Zn2TiMoN4 (P63/mmc) by DFT (r2SCAN) -> cell volume per atom 10.6 Å³/atom
Au2SiTe3 (P1), no spin by r²SCAN+rVV10 -> cell volume per atom 28.9 Å³/atom
Ta3Co5B2 (P4/mbm), double counting: fixed, bands: pbesol, kelvin: 600 by PBEsol+DMFT at 600 K with a fixed double counting -> magnetic-ion contribution to the states at the poorer edge of the DMFT gap (0 if there is no gap or a wide band sets it) 0.00 %
Lu2SnO4 (P2/c) by r²SCAN+rVV10 -> theoretical electronic band gap 2.02 eV
Cu2HfRuS5 (P1), no spin by r²SCAN+rVV10 -> enthalpy of formation -0.84 eV/atom
Y2PaRh2 (C2/c) by DFT (r2SCAN) (remark: the magnetic order is undecided) -> net spin moment 0.05 μB per atom
Li3Nd3Sb4 (I-43d) by r²SCAN+rVV10 (remark: 4f moments left out) -> net spin moment 0.00 μB per atom
KCo2Te2 (Cmcm) by DFT (r2SCAN) -> theoretical direct band gap 0.55 eV, theoretical fundamental gap including spin–orbit effects 0.47 eV